compound & symmetry & case & functional & remark & result \\
\hline
Hf2Nb4CN5 & P3m1 & neutral N vacancy (site 4 of 5), 48-atom cell, from the pure elements & MACE-MPA-0 (machine-learned potential) & - & defect formation energy 1.86 eV \\
tetragonal K$_2$MnI$_5$ & I4mm, no. 107 & (100) surface, 8.3 Å thick film & PBEsol & - & magnetic moment per atom 0.50 Bohr magnetons per atom \\
pyrite-type PbO$_2$ & Pa-3, no. 205 & Ga$_\text{Pb}$, on 1 of 8 sublattice sites & r2SCAN & - & net spin magnetic moment per cell 1.031 μ_B; maximum local spin moment 0.145 μ_B \\
Mn2CoAl & F-43m & Pd substituting for Co, 1 in 8 & LC-ωPBE & - & calculated HOMO-LUMO gap 0.000 eV \\
tetragonal Ni$_2$Si & P4/nmm, no. 129 & (100) surface, 11.9 Å thick film & PBEsol & - & D(E) averaged from about 0.2 eV below to about 0.2 eV above E$_F$ 0.385 states/eV per atom \\
monoclinic ordered Mg$_{0.4}$Cd$_{0.6}$Se$_{0.4}$Te$_{0.6}$ & Cm, no. 8 & Bi$_\text{Te}$ (site 2 of 3), on 1 of 9 sublattice sites & r2SCAN+D3(BJ) & doubtful & substitutional energy 2.26 eV \\
hexagonal BaAgSi & P6$_3$/mmc, no. 194 & (11-20) surface, 4.4 Å thick film & HISS & doubtful: it includes the strain energy of another functional's geometry & surface energy γ 0.72 J m⁻² \\
triclinic MgCdZn$_4$Te$_6$ & P1, no. 1 & H$_\text{i}^{×}$, 36-atom simulation cell & r2SCAN & - & maximum host-atom displacement 0.574 Å \\
A15 V3Au & Pm-3n & - & PBEsol & - & D(E) averaged from about 0.4 eV below to about 0.4 eV above E$_F$ 1.411 states/eV per atom \\
monoclinic Mg$_3$Cd$_2$Zn$_2$O$_7$ & Cm, no. 8 & Cu$_\text{Mg}$ (site 3 of 3), on 1 of 9 sublattice sites & r2SCAN+D3(BJ) & - & net spin magnetic moment per cell 1 μ_B; maximum local spin moment 0.664 μ_B \\
PtPd$_4$Bi & - & film with its surfaces parallel to the (010) planes, thickness ≈ 8 Å, indices referred to the ordered cell, Zn substituted for the outermost Pd & PBEsol & - & WF 4.19 eV \\
CaLa2RhO6 & R-3 & - & r2SCAN & - & lattice parameter a 5.895 Å; c lattice constant 13.58 Å; crystal density 6.302 g/cm3; average nearest-neighbor distance 2.099 Å; average O nearest-neighbor distance 1.996 Å \\